Relaxed structures from a DFT study of atomic H adsorbed on Ir(211) precovered with 2.2 (MeCp) per nm²

They can include metastable forms and reference structures, such as a clean host or a free molecule. Learned potentials proposed many of the starting structures, and made any amorphous part.

A slab (C24H29Ir120), relaxed in rev-vdW-DF2 with the first 60 atoms held:
173
Lattice="13.643 0 0 -2.7286 13.3674 0 0 0 25" pbc="T T F"
Ir 6.822 0 6
Ir -0.273 1.337 6
Ir 6.276 2.674 6
Ir -0.819 4.01 6
Ir 5.73 5.347 6
Ir -1.364 6.684 6
Ir 5.184 8.02 6
Ir -1.91 9.357 6
Ir 4.639 10.694 6
Ir -2.456 12.031 6
Ir 2.183 0.446 6.788
Ir 8.732 1.782 6.788
Ir 1.637 3.119 6.788
Ir 8.186 4.456 6.788
Ir 1.091 5.792 6.788
Ir 7.64 7.129 6.788
Ir 0.546 8.466 6.788
Ir 7.094 9.803 6.788
Ir 0 11.139 6.788
Ir 6.549 12.476 6.788
Ir 11.187 0.891 7.575
Ir 4.093 2.228 7.575
Ir 10.642 3.565 7.575
Ir 3.547 4.901 7.575
Ir 10.096 6.238 7.575
Ir 3.002 7.575 7.575
Ir 9.55 8.912 7.575
Ir 2.456 10.248 7.575
Ir 9.004 11.585 7.575
Ir 1.91 12.922 7.575
Ir 0 0 8.363
Ir 6.549 1.337 8.363
Ir -0.546 2.674 8.363
Ir 6.003 4.01 8.363
Ir -1.091 5.347 8.363
Ir 5.457 6.684 8.363
Ir -1.637 8.02 8.363
Ir 4.912 9.357 8.363
Ir -2.183 10.694 8.363
Ir 4.366 12.031 8.363
Ir 9.004 0.446 9.151
Ir 1.91 1.782 9.151
Ir 8.459 3.119 9.151
Ir 1.364 4.456 9.151
Ir 7.913 5.792 9.151
Ir 0.819 7.129 9.151
Ir 7.367 8.466 9.151
Ir 0.273 9.803 9.151
Ir 6.822 11.139 9.151
Ir -0.273 12.476 9.151
Ir 4.366 0.891 9.938
Ir 10.914 2.228 9.938
Ir 3.82 3.565 9.938
Ir 10.369 4.901 9.938
Ir 3.274 6.238 9.938
Ir 9.823 7.575 9.938
Ir 2.729 8.912 9.938
Ir 9.277 10.248 9.938
Ir 2.183 11.585 9.938
Ir 8.732 12.922 9.938
Ir 6.793 0 10.711
Ir 13.339 1.345 10.716
Ir 6.249 2.674 10.723
Ir 12.804 4.008 10.727
Ir 5.709 5.343 10.725
Ir 12.253 6.678 10.725
Ir 5.161 8.005 10.723
Ir 11.708 9.346 10.714
Ir 4.611 10.688 10.719
Ir 11.158 12.019 10.713
Ir 2.149 0.443 11.454
Ir 8.702 1.784 11.457
Ir 1.6 3.128 11.49
Ir 8.165 4.461 11.476
Ir 1.075 5.781 11.477
Ir 7.629 7.117 11.477
Ir 0.533 8.452 11.451
Ir 7.069 9.79 11.461
Ir -0.028 11.129 11.453
Ir 6.522 12.469 11.456
Ir 11.191 0.874 12.275
Ir 4.101 2.24 12.271
Ir 10.649 3.585 12.282
Ir 3.55 4.908 12.283
Ir 10.096 6.246 12.284
Ir 3.009 7.574 12.326
Ir 9.554 8.915 12.322
Ir 2.458 10.24 12.292
Ir 9.006 11.582 12.288
Ir 1.915 12.902 12.271
Ir 6.548 1.329 13.14
Ir 5.999 4.018 13.117
Ir -1.085 5.362 13.127
Ir 5.474 6.687 13.132
Ir -1.634 8.018 13.136
Ir 4.911 9.348 13.103
Ir 11.46 10.687 13.097
Ir 4.355 12.033 13.094
Ir -2.728 13.362 13.083
Ir -0.532 2.679 13.172
Ir 0.215 9.797 13.75
Ir 8.977 0.438 13.779
Ir 1.901 1.73 13.758
Ir 8.423 3.082 13.762
Ir 0.787 7.147 13.764
Ir 7.338 8.492 13.768
Ir 6.763 11.139 13.765
Ir -0.294 12.469 13.781
Ir 1.326 4.453 13.91
Ir 7.852 5.771 13.912
Ir 4.284 0.859 14.487
Ir 10.796 2.198 14.494
Ir 3.749 3.492 14.546
Ir 10.285 4.853 14.557
Ir 3.212 6.226 14.566
Ir 9.74 7.568 14.557
Ir 2.642 8.907 14.601
Ir 9.23 10.274 14.591
Ir 2.126 11.601 14.583
Ir 8.665 12.937 14.585
H 12.512 2.569 14.865
H -1.173 12.297 15.819
H 5.761 10.879 15.877
C 1.541 4.454 16.093
C 8.052 5.806 16.085
C 2.61 3.441 16.37
C 9.147 4.821 16.383
C 2.205 5.767 16.395
C 8.678 7.139 16.371
H 0.542 4.268 16.502
H 7.053 5.614 16.494
C 1.745 9.424 16.537
C 1.576 10.907 16.541
C 3.611 5.547 16.637
C 10.084 6.964 16.641
C 10.007 10.72 16.61
C 8.559 10.786 16.579
C 2.901 11.486 16.64
C 8.191 12.236 16.575
H 2.37 2.43 16.705
H 8.93 3.811 16.736
C 3.869 4.089 16.654
C 10.382 5.515 16.667
H 8.081 7.976 16.731
C 3.155 9.153 16.704
C 3.853 10.406 16.706
C 10.518 12.068 16.661
C 9.423 12.99 16.653
H 1.637 6.609 16.793
H 0.943 8.753 16.845
C -1.714 12.43 16.808
H 10.599 9.868 16.943
C 5.304 10.553 16.854
H 0.679 11.382 16.927
H 7.238 12.609 16.943
H 12.249 0.661 16.968
H 5.979 3.819 17.047
H 7.914 10.033 17.027
H 3.136 12.497 16.976
H 1.156 0.112 17.098
H 12.475 5.481 17.146
H 3.597 8.238 17.093
H 5.78 9.601 17.126
H 4.279 6.238 17.157
H 10.717 7.677 17.174
H 4.984 2.383 17.346
H 11.666 3.898 17.296
C 5.004 3.48 17.427
C 11.544 4.98 17.451
H -1.207 11.763 17.522
H 5.557 11.332 17.59
H 4.937 3.758 18.495
H 11.397 5.168 18.53

A slab (C24H29Ir120), relaxed in rev-vdW-DF2 with the first 60 atoms held:
173
Lattice="13.643 0 0 -2.7286 13.3674 0 0 0 25" pbc="T T F"
Ir 6.822 0 6
Ir -0.273 1.337 6
Ir 6.276 2.674 6
Ir -0.819 4.01 6
Ir 5.73 5.347 6
Ir -1.364 6.684 6
Ir 5.184 8.02 6
Ir -1.91 9.357 6
Ir 4.639 10.694 6
Ir -2.456 12.031 6
Ir 2.183 0.446 6.788
Ir 8.732 1.782 6.788
Ir 1.637 3.119 6.788
Ir 8.186 4.456 6.788
Ir 1.091 5.792 6.788
Ir 7.64 7.129 6.788
Ir 0.546 8.466 6.788
Ir 7.094 9.803 6.788
Ir 0 11.139 6.788
Ir 6.549 12.476 6.788
Ir 11.187 0.891 7.575
Ir 4.093 2.228 7.575
Ir 10.642 3.565 7.575
Ir 3.547 4.901 7.575
Ir 10.096 6.238 7.575
Ir 3.002 7.575 7.575
Ir 9.55 8.912 7.575
Ir 2.456 10.248 7.575
Ir 9.004 11.585 7.575
Ir 1.91 12.922 7.575
Ir 0 0 8.363
Ir 6.549 1.337 8.363
Ir -0.546 2.674 8.363
Ir 6.003 4.01 8.363
Ir -1.091 5.347 8.363
Ir 5.457 6.684 8.363
Ir -1.637 8.02 8.363
Ir 4.912 9.357 8.363
Ir -2.183 10.694 8.363
Ir 4.366 12.031 8.363
Ir 9.004 0.446 9.151
Ir 1.91 1.782 9.151
Ir 8.459 3.119 9.151
Ir 1.364 4.456 9.151
Ir 7.913 5.792 9.151
Ir 0.819 7.129 9.151
Ir 7.367 8.466 9.151
Ir 0.273 9.803 9.151
Ir 6.822 11.139 9.151
Ir -0.273 12.476 9.151
Ir 4.366 0.891 9.938
Ir 10.914 2.228 9.938
Ir 3.82 3.565 9.938
Ir 10.369 4.901 9.938
Ir 3.274 6.238 9.938
Ir 9.823 7.575 9.938
Ir 2.729 8.912 9.938
Ir 9.277 10.248 9.938
Ir 2.183 11.585 9.938
Ir 8.732 12.922 9.938
Ir 6.793 -0.001 10.722
Ir 13.35 1.331 10.728
Ir 6.248 2.666 10.725
Ir 12.799 4.01 10.719
Ir 5.704 5.343 10.727
Ir 12.252 6.676 10.719
Ir 5.165 8.014 10.717
Ir 11.705 9.358 10.727
Ir 4.619 10.685 10.718
Ir 11.168 12.022 10.718
Ir 8.713 1.775 11.45
Ir 0.522 8.46 11.45
Ir 2.163 0.436 11.478
Ir 1.613 3.118 11.488
Ir 8.159 4.452 11.454
Ir 1.066 5.775 11.475
Ir 7.615 7.136 11.476
Ir 7.07 9.789 11.478
Ir -0.022 11.15 11.471
Ir 6.533 12.466 11.455
Ir 11.197 0.884 12.274
Ir 4.102 2.223 12.32
Ir 10.642 3.53 12.297
Ir 3.553 4.897 12.289
Ir 10.093 6.257 12.279
Ir 3.016 7.552 12.275
Ir 9.547 8.921 12.28
Ir 2.469 10.26 12.26
Ir 9.008 11.586 12.316
Ir 1.907 12.926 12.276
Ir 6.552 1.344 13.142
Ir 13.089 2.682 13.095
Ir 5.992 4.005 13.134
Ir 12.535 5.353 13.137
Ir 5.472 6.677 13.117
Ir 12 8.024 13.123
Ir 4.915 9.359 13.115
Ir 11.458 10.696 13.127
Ir 4.374 12.041 13.123
Ir -2.725 13.353 13.107
Ir 1.871 1.753 13.749
Ir 0.232 9.769 13.75
Ir 8.951 0.449 13.753
Ir 8.427 3.114 13.774
Ir 7.884 5.753 13.759
Ir 0.769 7.153 13.759
Ir 6.78 11.161 13.762
Ir 1.286 4.489 13.884
Ir 7.311 8.441 13.913
Ir -0.328 12.442 13.945
Ir 10.265 4.888 14.489
Ir 2.64 8.909 14.487
Ir 2.132 11.515 14.517
Ir 4.296 0.865 14.567
Ir 3.691 3.537 14.562
Ir 3.218 6.257 14.602
Ir 9.752 7.523 14.554
Ir 9.183 10.246 14.553
Ir 8.666 12.947 14.561
Ir 10.862 2.27 14.659
H 3.668 7.819 15.391
C 1.4 4.6 16.054
C 7.531 8.461 16.093
C 0.006 12.396 16.134
H -0.259 2.264 16.209
C 12.417 1.772 16.291
C 2.386 3.514 16.308
C 3.389 0.346 16.426
C 12.259 0.3 16.373
C 2.145 5.848 16.412
C 8.665 7.52 16.398
C 8.107 9.815 16.365
C 1.103 11.4 16.384
H 0.383 4.483 16.451
H 6.54 8.233 16.503
C 10.842 0.06 16.585
C 4.805 0.157 16.613
C 10.2 1.403 16.636
H 2.026 2.527 16.578
C 9.518 9.703 16.639
C 2.363 12.076 16.618
H -0.979 12.193 16.575
C 3.668 4.064 16.668
C 3.519 5.531 16.729
C 9.875 8.267 16.661
H 0.892 10.384 16.721
H 7.471 10.635 16.697
H 10.343 13.024 16.717
C 11.214 2.425 16.754
H 8.484 6.513 16.782
H 1.632 6.732 16.797
H 2.84 1.137 16.925
H 9.156 1.555 16.911
H 4.494 11.942 16.894
H -1.64 8.248 16.983
H 5.469 0.874 17.102
H 11.827 4.466 17.065
H 7.7 12.589 17.148
H 4.448 3.543 17.229
H 5.496 6.24 17.199
H 3.624 10.419 17.181
H 10.117 10.447 17.169
H 11.203 6.696 17.31
C 3.57 11.51 17.31
H 10.097 4.155 17.381
C 11.092 7.785 17.394
C 11.112 3.735 17.472
H 4.203 7.423 17.526
C 4.461 6.355 17.555
H 3.537 11.74 18.391
H 11.332 3.598 18.546
H 11.026 8.053 18.465
H 4.429 6.017 18.607

A slab (C24H29Ir120), relaxed in rev-vdW-DF2 with the first 60 atoms held:
173
Lattice="13.643 0 0 -2.7286 13.3674 0 0 0 25" pbc="T T F"
Ir 6.822 0 6
Ir -0.273 1.337 6
Ir 6.276 2.674 6
Ir -0.819 4.01 6
Ir 5.73 5.347 6
Ir -1.364 6.684 6
Ir 5.184 8.02 6
Ir -1.91 9.357 6
Ir 4.639 10.694 6
Ir -2.456 12.031 6
Ir 2.183 0.446 6.788
Ir 8.732 1.782 6.788
Ir 1.637 3.119 6.788
Ir 8.186 4.456 6.788
Ir 1.091 5.792 6.788
Ir 7.64 7.129 6.788
Ir 0.546 8.466 6.788
Ir 7.094 9.803 6.788
Ir 0 11.139 6.788
Ir 6.549 12.476 6.788
Ir 11.187 0.891 7.575
Ir 4.093 2.228 7.575
Ir 10.642 3.565 7.575
Ir 3.547 4.901 7.575
Ir 10.096 6.238 7.575
Ir 3.002 7.575 7.575
Ir 9.55 8.912 7.575
Ir 2.456 10.248 7.575
Ir 9.004 11.585 7.575
Ir 1.91 12.922 7.575
Ir 0 0 8.363
Ir 6.549 1.337 8.363
Ir -0.546 2.674 8.363
Ir 6.003 4.01 8.363
Ir -1.091 5.347 8.363
Ir 5.457 6.684 8.363
Ir -1.637 8.02 8.363
Ir 4.912 9.357 8.363
Ir -2.183 10.694 8.363
Ir 4.366 12.031 8.363
Ir 9.004 0.446 9.151
Ir 1.91 1.782 9.151
Ir 8.459 3.119 9.151
Ir 1.364 4.456 9.151
Ir 7.913 5.792 9.151
Ir 0.819 7.129 9.151
Ir 7.367 8.466 9.151
Ir 0.273 9.803 9.151
Ir 6.822 11.139 9.151
Ir -0.273 12.476 9.151
Ir 4.366 0.891 9.938
Ir 10.914 2.228 9.938
Ir 3.82 3.565 9.938
Ir 10.369 4.901 9.938
Ir 3.274 6.238 9.938
Ir 9.823 7.575 9.938
Ir 2.729 8.912 9.938
Ir 9.277 10.248 9.938
Ir 2.183 11.585 9.938
Ir 8.732 12.922 9.938
Ir 6.793 0.008 10.715
Ir 13.342 1.338 10.725
Ir 6.256 2.671 10.721
Ir 12.802 4.007 10.727
Ir 5.706 5.339 10.73
Ir 12.255 6.669 10.722
Ir 5.159 8.009 10.714
Ir 11.705 9.351 10.719
Ir 4.61 10.687 10.716
Ir 11.157 12.029 10.712
Ir 2.151 0.446 11.456
Ir 8.705 1.788 11.479
Ir 1.615 3.127 11.475
Ir 8.174 4.442 11.478
Ir 1.079 5.78 11.479
Ir 7.628 7.116 11.45
Ir 0.52 8.453 11.461
Ir 7.068 9.795 11.456
Ir -0.024 11.131 11.454
Ir 6.523 12.476 11.456
Ir 11.202 0.911 12.29
Ir 4.101 2.248 12.279
Ir 10.646 3.562 12.291
Ir 3.547 4.908 12.285
Ir 10.105 6.239 12.327
Ir 3.005 7.579 12.321
Ir 9.551 8.91 12.297
Ir 2.459 10.247 12.29
Ir 9.016 11.564 12.289
Ir 1.914 12.907 12.275
Ir 6.543 1.34 13.146
Ir -0.536 2.677 13.126
Ir 6.009 4.014 13.127
Ir -1.079 5.35 13.132
Ir 5.459 6.681 13.137
Ir 12.004 8.011 13.103
Ir 4.912 9.351 13.098
Ir -2.18 10.704 13.099
Ir 4.363 12.033 13.085
Ir 10.907 13.36 13.13
Ir 7.306 8.456 13.749
Ir 8.977 0.408 13.759
Ir 1.883 1.743 13.761
Ir 7.876 5.812 13.759
Ir 0.79 7.155 13.77
Ir 0.221 9.803 13.763
Ir 6.794 11.131 13.777
Ir -0.295 12.473 13.777
Ir 8.398 3.095 13.914
Ir 1.308 4.439 13.912
Ir 4.266 0.868 14.49
Ir 8.621 12.885 14.525
Ir 10.837 2.173 14.553
Ir 3.742 3.504 14.561
Ir 10.289 4.886 14.56
Ir 3.197 6.233 14.558
Ir 9.73 7.565 14.606
Ir 2.683 8.94 14.592
Ir 9.229 10.248 14.572
Ir 2.117 11.616 14.59
H 5.905 10.974 15.819
H -0.787 9.503 15.895
C 8.624 3.115 16.095
C 1.512 4.475 16.086
H 8.908 12.906 16.112
C 9.712 2.125 16.383
C 2.604 3.487 16.386
C 9.262 4.443 16.384
C 2.142 5.806 16.374
H 7.628 2.913 16.503
H 0.512 4.287 16.495
C 8.801 8.103 16.54
C 8.679 9.59 16.539
C 10.671 4.252 16.635
C 3.547 5.627 16.641
C 3.451 9.393 16.61
C 2.003 9.451 16.576
C 10.025 10.121 16.619
C 1.627 10.898 16.575
H 9.495 1.109 16.718
H 2.382 2.479 16.743
C 10.956 2.8 16.67
C 3.841 4.177 16.669
H 1.548 6.644 16.738
C 10.198 7.783 16.717
C 10.94 9.009 16.692
C 3.955 10.745 16.664
C 2.853 11.66 16.664
H 8.676 5.281 16.763
H 7.974 7.454 16.829
C -1.246 9.112 16.842
C 5.365 11.114 16.805
H 4.048 8.545 16.946
H 7.803 10.101 16.927
H 10.296 11.129 16.931
H 0.667 11.261 16.936
H 13.071 2.552 17.042
H -0.791 8.132 17.041
H 1.361 8.694 17.024
H 2.944 12.695 16.992
H 10.605 6.858 17.121
H 5.506 12.167 17.085
H 5.934 4.138 17.151
H 11.325 4.955 17.157
H 4.184 6.338 17.171
H 5.122 2.558 17.301
H 12.081 1.148 17.471
C 12.103 2.245 17.464
C 5 3.64 17.455
H 5.877 10.455 17.524
H -0.978 9.825 17.637
H 12.053 2.611 18.506
H 4.852 3.829 18.534

A slab (C24H29Ir120), relaxed in rev-vdW-DF2 with the first 60 atoms held:
173
Lattice="13.643 0 0 -2.7286 13.3674 0 0 0 25" pbc="T T F"
Ir 6.822 0 6
Ir -0.273 1.337 6
Ir 6.276 2.674 6
Ir -0.819 4.01 6
Ir 5.73 5.347 6
Ir -1.364 6.684 6
Ir 5.184 8.02 6
Ir -1.91 9.357 6
Ir 4.639 10.694 6
Ir -2.456 12.031 6
Ir 2.183 0.446 6.788
Ir 8.732 1.782 6.788
Ir 1.637 3.119 6.788
Ir 8.186 4.456 6.788
Ir 1.091 5.792 6.788
Ir 7.64 7.129 6.788
Ir 0.546 8.466 6.788
Ir 7.094 9.803 6.788
Ir 0 11.139 6.788
Ir 6.549 12.476 6.788
Ir 11.187 0.891 7.575
Ir 4.093 2.228 7.575
Ir 10.642 3.565 7.575
Ir 3.547 4.901 7.575
Ir 10.096 6.238 7.575
Ir 3.002 7.575 7.575
Ir 9.55 8.912 7.575
Ir 2.456 10.248 7.575
Ir 9.004 11.585 7.575
Ir 1.91 12.922 7.575
Ir 0 0 8.363
Ir 6.549 1.337 8.363
Ir -0.546 2.674 8.363
Ir 6.003 4.01 8.363
Ir -1.091 5.347 8.363
Ir 5.457 6.684 8.363
Ir -1.637 8.02 8.363
Ir 4.912 9.357 8.363
Ir -2.183 10.694 8.363
Ir 4.366 12.031 8.363
Ir 9.004 0.446 9.151
Ir 1.91 1.782 9.151
Ir 8.459 3.119 9.151
Ir 1.364 4.456 9.151
Ir 7.913 5.792 9.151
Ir 0.819 7.129 9.151
Ir 7.367 8.466 9.151
Ir 0.273 9.803 9.151
Ir 6.822 11.139 9.151
Ir -0.273 12.476 9.151
Ir 4.366 0.891 9.938
Ir 10.914 2.228 9.938
Ir 3.82 3.565 9.938
Ir 10.369 4.901 9.938
Ir 3.274 6.238 9.938
Ir 9.823 7.575 9.938
Ir 2.729 8.912 9.938
Ir 9.277 10.248 9.938
Ir 2.183 11.585 9.938
Ir 8.732 12.922 9.938
Ir 6.795 0.003 10.717
Ir 13.345 1.339 10.725
Ir 6.253 2.674 10.718
Ir 12.802 4.006 10.73
Ir 5.702 5.334 10.727
Ir 12.256 6.673 10.724
Ir 5.155 8.012 10.714
Ir 11.704 9.347 10.714
Ir 4.609 10.683 10.712
Ir 11.161 12.028 10.714
Ir 7.617 7.115 11.448
Ir 7.063 9.796 11.447
Ir 2.161 0.45 11.457
Ir 8.71 1.788 11.479
Ir 1.619 3.123 11.479
Ir 8.167 4.438 11.475
Ir 1.073 5.774 11.48
Ir 0.519 8.453 11.458
Ir -0.025 11.136 11.457
Ir 6.523 12.481 11.46
Ir 11.203 0.888 12.319
Ir 4.103 2.223 12.322
Ir 10.644 3.552 12.285
Ir 3.547 4.898 12.298
Ir 10.111 6.222 12.283
Ir 3.013 7.545 12.288
Ir 9.54 8.936 12.29
Ir 2.452 10.275 12.291
Ir 9.005 11.586 12.267
Ir 1.916 12.92 12.275
Ir 6.553 1.345 13.095
Ir -0.543 2.674 13.128
Ir 6.004 4.012 13.132
Ir -1.089 5.341 13.129
Ir 5.458 6.679 13.11
Ir 11.999 8.018 13.135
Ir 4.915 9.349 13.129
Ir -2.181 10.686 13.093
Ir 4.38 12.024 13.083
Ir -2.72 13.364 13.111
Ir 6.776 11.118 13.742
Ir 8.988 0.417 13.761
Ir 1.887 1.733 13.762
Ir 7.873 5.816 13.752
Ir 0.771 7.154 13.763
Ir 7.337 8.45 13.765
Ir 0.251 9.803 13.777
Ir -0.31 12.452 13.759
Ir 8.397 3.116 13.917
Ir 1.296 4.447 13.9
Ir 9.723 7.55 14.488
Ir 2.632 8.902 14.501
Ir 4.343 0.839 14.565
Ir 10.832 2.197 14.559
Ir 3.726 3.52 14.556
Ir 10.272 4.929 14.573
Ir 3.184 6.243 14.635
Ir 9.223 10.19 14.625
Ir 2.157 11.539 14.638
Ir 8.69 12.866 14.561
H 3.6 7.795 15.468
H 4.64 12.543 15.996
C 8.613 3.181 16.095
C 1.445 4.41 16.069
H -2.118 10.984 16.153
C 3.568 12.623 16.169
C 5.58 0.547 16.282
C 2.507 3.387 16.333
C 10.456 11.138 16.254
C 9.812 12.475 16.34
C 9.69 2.178 16.374
C 9.242 4.513 16.422
C 2.083 5.723 16.443
H 7.615 2.997 16.517
H 0.437 4.214 16.459
H 0.34 7.002 16.545
C 4.211 0.219 16.635
H 6.103 1.464 16.558
H 2.248 2.365 16.609
C 10.932 2.86 16.648
H 7.479 5.766 16.552
H 6.102 10.466 16.557
C 8.405 12.223 16.599
H 9.446 1.173 16.719
C 3.747 4.041 16.674
C 10.655 4.308 16.655
C 3.484 5.486 16.713
C 9.539 10.139 16.739
C 8.237 10.743 16.687
C 2.744 11.57 16.693
H 10.367 13.36 16.662
C 1.407 12.102 16.754
H 7.002 9.005 17.01
C 8.419 5.576 17.098
C 1.25 6.773 17.126
H 9.787 9.157 17.141
C 6.965 10.097 17.134
H 0.172 10.364 17.111
H 3.082 10.607 17.075
H -0.69 11.928 17.131
H 3.559 0.85 17.243
H 11.787 2.423 17.168
H 4.58 3.581 17.208
H 11.296 5.025 17.173
H 8.966 6.53 17.165
H 7.754 12.875 17.185
H 4.12 6.175 17.272
H 1.806 7.712 17.264
C 0.246 11.422 17.401
H 8.163 5.246 18.122
H 0.937 6.398 18.118
H 6.787 10.328 18.201
H 0.347 11.476 18.5
